DFT results

DFT (PBE) predicts that CsNaS (P4/nmm) has a largest normal-mode wavenumber at the simulation cell's Brillouin-zone center of 207.6 1/cm.
DFT (PBE) predicts that Cs2Na2TeS (P4mm) (1 + 1 superlattice) has a largest normal-mode wavenumber at the simulation cell's Brillouin-zone center of 185.8 1/cm, a hole eff. mass (directional harmonic avg.) of 1.099 m_e, a modulus of rigidity (Hill average) of 8.88 GPa, an aggregate Young's modulus Y (VRH) of 22.65 GPa, a Poisson's ratio (Voigt–Reuss–Hill average) of 0.276 and a polycrystalline longitudinal sound velocity of 2.818 km/s.
PET-OMat-S (machine-learned potential) gives Cd4TeSSe2 (#8) (m/n superlattice, m = 1, n = 1) a largest normal-mode wavenumber at the simulation cell's Brillouin-zone center of 209.9 1/cm.
MEAM (force field) predicts that MnFe3Ni3Co (#38) (m/n superlattice, m = 1, n = 1) has a largest normal-mode wavenumber at the simulation cell's Brillouin-zone center of 297.4 1/cm.